DFT results

Crystal  Case  Functional  Remark  Work function Φ [eV]
Br6FeRu  sheet, +1.6% biaxial strain in its plane  DFT (PBEsol)  doubtful  5.78